Simulation summary

With LDA, we obtain for Au9Sn(100) [C2/m, No. 12] (thickness t = 4.7 Å) an electron work function of 5.31 eV.

Calculations on Ga5As3Se3 [Pmm2] with LDA yield a cell volume per atom of 23.2 Å³ per atom.

With mBEEF, we obtain for the (10-10) surface of Fe7GaAl4 [P-3m1] (10.5 Å film) (remark: doubtful: it includes the strain energy of another functional's geometry) a surface energy σ of 2.19 J m⁻².

With PBEsol, we obtain for CaZnSbH(11-20) [R-3m, No. 166] (thickness t = 4.3 Å) an ionization potential of 4.77 eV.

Calculations on Fe2Pd5(001) [C2/c, No. 15] (thickness t = 7.0 Å) with HISS (remark: doubtful: the result may have an error that comes from the set-up or the analysis) yield a largest local magnetic moment (spin contribution) of 3.587 μB.

With Stillinger-Weber (force field), we obtain for ordered Cd0.6Zn0.4S0.6Te0.4 [I-4m2, No. 119] a minimum optical phonon frequency ω_min at the Γ point (imaginary modes negative) of 54.27 cm^-1.

With r2SCAN+SOC, we obtain for YHf4Ru5(110) [P4/mmm, No. 123] (thickness t = 9.1 Å) a N(E) within ~0.2 eV of E_F of 0.707 states/eV per atom.

With PBEsol, we obtain for Y substituting for La (Y_La) in RbK2LaBr6 [R3, No. 146] (1 out of 4) a substitution energy E_sub of 0.24 eV.

Calculations on a neutral Al-site vacancy (V_Al) in CaAl2S2Se2 [Cccm, No. 66] (simulation box of 56 atoms) with GW (G0W0 from r2SCAN) (remark: doubtful) yield a computed widest band gap in the vicinity of the Fermi level of 1.645 eV.

With HSE06, we obtain for Ta4CN [C2/m] a N(E) within ~0.2 eV of E_F of 0.333 states/eV per atom.

With HSE03, we obtain for a (110)-oriented slab of Sc4Ru3Si (with a thickness of about 9 Å, orientation given in the ordered crystal's own axes) a computed energy gap of 0.00 eV.

With HSE06, we obtain for ordered Sn2HgSeS0.5Te1.5 [Pm, No. 6] a median optical excitation energy of 2.825 eV and an excess enthalpy over a mechanical mixture of Pm Sn4Hg2S3Te3 and Pm Sn4Hg2Se3Te3 of -1.997 meV per atom.

Calculations on TiTaSi [P4/nmm] with LDA (remark: doubtful: it includes the strain energy of another functional's geometry) yield a heat of formation of -0.63 eV atom⁻¹.

With HSE06, we obtain for CuPtF6(10-10) [R-3, No. 148] (thickness t = 7.2 Å) a largest local magnetic moment (spin contribution) of 1.087 μB.

Calculations on Ti substituting for Hf (Ti_Hf) in Hf2Zr3Sb3 [P6_3/mcm, No. 193] (1 out of 8) with r2SCAN yield a N(E) within ~0.4 eV of E_F of 0.794 states/eV per atom.

Calculations on a neutral Mg-site vacancy (V_Mg) in MgCoF5 [C2/c, No. 15] (simulation box of 28 atoms) with r2SCAN+rVV10 (remark: not the ground state) yield a total spin magnetic moment of the cell of 16 μB and a largest local magnetic moment (spin contribution) of 3.343 μB.

Calculations on LaSc5Al4(110) [P4/mmm, No. 123] (thickness t = 9.5 Å) with r2SCAN yield a N(E) within ~0.2 eV of E_F of 0.810 states/eV per atom.

With HSE06, we obtain for the (100) surface of Ag2SnTe3 [Cmc21] (6.7 Å film) an E_vac − E_CBM of 4.15 eV.

Calculations on Fe2Pd8Al [C2/m] with PBEsol yield a net magnetization of 0.71 μ_B/atom.

With HSE06, we obtain for the (100) surface of RbK2I3 [Immm] (10.0 Å film) a surface energy σ of 0.17 J m⁻².

Calculations on CoAu8(100) [I4/mmm, No. 139] (thickness t = 8.7 Å) with PBEsol (remark: not the ground state) yield an electron work function of 5.09 eV.

Calculations on BaMn3As3(0001) [P6_3/m, No. 176] (thickness t = 4.1 Å) with PBEsol (remark: doubtful: the gap is so narrow that the bands may be crossed or inverted) yield a computed min. direct gap of 0.118 eV.

Calculations on Ge substituting for S (Ge_S) in B3 beryllium sulfide (1 out of 27) with r2SCAN yield a lattice parameter along the a axis of 4.884 Å, a doped-site bond distance d_avg, averaged over the 4 nearest neighbours of 2.271 Å and a ΔV/V (per-atom volumes) of 0.968 %.

Calculations on ZrNiZn3 [P21/m] with PET-OMat-S (machine-learned potential) yield a cell volume per atom of 15.3 Å³ per atom.

With HSE06, we obtain for the (010) surface of Cs2Se [Fdd2] (4.8 Å film) an ionization potential of 3.07 eV.

Calculations on P substituting for N (P_N) in NH4At [P-43m, No. 215] (1 out of 8) with HSE06 yield a substitution energy E_sub of 2.08 eV.

Calculations on Sb substituting for Te (Sb_Te) (site 1 of 2) in ordered PbSe0.625Te0.375 [C2/m, No. 12] (1 out of 9) with r2SCAN+rVV10 yield a substitution energy E_sub of 1.62 eV.

With PET-OMat-S+D3(BJ) (machine-learned potential), we obtain for a free-standing 2D crystal of SiSe2 (silicon diselenide) [P-4m2, No. 115] (number of layers: 2) an energy of cleavage of 0.32 J m⁻².

With r2SCAN, we obtain for hexagonal TbH3O3(0001) (thickness t = 8.8 Å) a surface energy σ of 0.55 J m⁻².

Calculations on Cu2HgIn2S5 [Cm, No. 8] with PBEsol yield a heat of formation of -0.45 eV atom⁻¹.

Calculations on a neutral Ga vacancy in Mg3PdGa2Al3 [P31m] (27-atom cell) with WC yield a N(E) within ~0.4 eV of E_F of 0.368 states/eV per atom.

With optPBE-vdW, we obtain for FeIrGa(10-10) [P-62m, No. 189] (thickness t = 4.1 Å) (remark: doubtful: it includes the strain energy of another functional's geometry) a surface energy σ of 1.78 J m⁻².